Crystal; Case; Functional; Remark; Electron collisional ionisation rate coefficient in a Maxwellian plasma with kT_e = 2 eV [m³/s]; Electron collisional ionisation rate coefficient in a Maxwellian plasma with kT_e = 3 eV [m³/s]; Electron collisional ionisation rate coefficient in a Maxwellian plasma with kT_e = 5 eV [m³/s]; Electron collisional ionisation rate coefficient in a Maxwellian plasma with kT_e = 10 eV [m³/s]
gaseous BH2(OtBu); name: (tert-butoxy)borane; binary-encounter-Bethe (BEB) theory on G0W0 levels//ωB97X-D3(BJ); not checked against measurements; 1.8e-16; 2e-15; 1.6e-14; 9.6e-14
gaseous HfMeF2; name: difluoro(methyl)hafnium; binary-encounter-Bethe (BEB) theory on G0W0 levels//ωB97X-D3(BJ); not checked against measurements; 4.6e-16; 2.7e-15; 1.5e-14; 7e-14
gaseous Zn(CH2SiMe3)Cl; name: chloro(trimethylsilylmethyl)zinc; binary-encounter-Bethe (BEB) theory on G0W0 levels//ωB97X-D3(BJ); not checked against measurements; 4.5e-16; 4.1e-15; 2.9e-14; 1.5e-13
gaseous ZrO(OH); name: hydroxooxozirconium; binary-encounter-Bethe (BEB) theory on G0W0 levels//ωB97X-D3(BJ); not checked against measurements; 9.1e-16; 4.4e-15; 2e-14; 7.7e-14